Computed values

1. orthorhombic CsI<sub>3</sub> (caesium triiodide) (space group Pnma), (010) slab, 10.2 Å thick film: DFT (PBEsol) electron affinity 3.81 eV
2. rhombohedral NiFe (space group R-3m), (10-10) slab, 5.0 Å thick film: DFT (PBEsol) surface energy 2.66 J/m2
3. W2Mo2S7Te (space group Cm): HSEsol calculated widest gap near the Fermi level 1.268 eV, calculated gap between filled and empty levels 1.268 eV
4. rhombohedral BaSc<sub>2</sub>B<sub>2</sub>O<sub>7</sub> (space group R32): DFT (PBE) (remark: doubtful) hole mass (harmonic mean over directions) 2.698 m_e